Calculated properties

Task: estimate the r2SCAN+rVV10 result for a surface O atom (bonded to 3 La; 1.0 Å below the adsorbate-free surface's top heavy atom) beside the adsorbed product of the step O-H* + ZnEt2 → O-ZnEt* + C2H6 on hydroxylated (0001) surface of hexagonal La₂O₃ with 10.0 OH groups per nm² (coverage 0.83 per nm²) (remark: one of several forms of this termination; the surface is metastable, as it has a lower form; the product may have lower forms).
Answer: shortest O–La bond length 2.28 angstrom and largest bonded O–La distance 2.37 angstrom

Q: What does r2SCAN meta-GGA give for an O atom (bonded to 3 Ga; 2.62 Å from the defect) at an O vacancy (charge 0; the missing O was bonded to 3 Ga; nearest metals Ga at 1.4 Å, Ga at 1.5 Å, Ga at 2.3 Å, Ga at 3.3 Å and Ga at 3.3 Å) in glassy Ga₂O₃ (remark: not checked against measurements; a learned potential made the glass; with the core hole its sign may differ)?
A: The O 1s XPS binding energy shift (initial-state approximation) referenced to the mean of all O sites in the defect-free film is 0.10 eV and the ΔE_B(O 1s, initial state) with respect to the same site in the defect-free cell is -0.11 eV.